According to HSE06 hybrid DFT, melilite-type Ca2BeSi2O7 has a calculated lowest direct bandgap of 7.16 eV.
At the r2SCAN+U level, Sr3Fe2MoO9 (P21/c) shows a calculated lowest direct bandgap of 2.24 eV and a calculated energy gap including spin-orbit interaction of 2.15 eV.
At the HSE06 hybrid DFT level, antimonselite (antimony selenide) shows a calculated lowest direct bandgap of 1.44 eV. Measurements on it find a smallest direct gap of 1.22 eV.
At the HSE06 hybrid DFT level, TbTeBr (Pmmn) (remark: 4f levels left out) shows a calculated lowest direct bandgap of 2.19 eV.
According to HSE06 hybrid DFT, SrCaTi2Ge2O10 (P21) has a calculated lowest direct bandgap of 4.65 eV.
According to HSE06 hybrid DFT, SnO2 (tin dioxide) (P3121) has a calculated lowest direct bandgap of 3.47 eV. Measurements on SnO2 (rutile, P42/mnm) find a band gap of 3.5 eV.
At the HSE06 hybrid DFT level, Sr2SnSe4 (Ama2) shows a calculated lowest direct bandgap of 2.90 eV.
At the r2SCAN meta-GGA level, Mg2RuH6 (Fm-3m) shows a calculated lowest direct bandgap of 3.51 eV.
At the HSE06 hybrid DFT level, Cu2HgSnTe3S (Cm) shows a calculated lowest direct bandgap of 0.43 eV.
According to HSE06 hybrid DFT, ZnBeGe2N4 (Pc) has a calculated lowest direct bandgap of 3.99 eV and a calculated energy gap including spin-orbit interaction of 3.99 eV.
At the HSE06 hybrid DFT level, Tl2MnSnSe4 (I-42m) shows a calculated lowest direct bandgap of 1.15 eV and a calculated energy gap including spin-orbit interaction of 0.95 eV.
According to HSE06 hybrid DFT, BiRuTe (P21/c) has a calculated lowest direct bandgap of 1.02 eV.